formula & symmetry & theory & remark & formation energy per atom [eV atom⁻¹] \\
\hline
O$_4$ScTa & I4$_1$md & LAK & doubtful: it includes the strain energy of another functional's geometry & -3.56 \\